* the reaction WBr5(g) + 5/2 CH3OH(g) → W(s) + 5/2 HCHO(g) + 5 HBr(g): ωB97M(2) with measured sublimation enthalpies (remark: the same calculation in ωB97M-V missed its lab check) reaction enthalpy at 298 K 3.12 eV
* reaction Sc(acac)3(g) + SiH4(g) → ScSi(s) + 9/4 CH3C(O)CHCCH2(g) + 15/4 CO(g) + 23/4 H2(g), acac: acetylacetonate: ωB97M-V with measured sublimation enthalpies and rev-vdW-DF2's formation energy of the solid (remark: this method missed its lab check) reaction enthalpy at 298 K 12.81 eV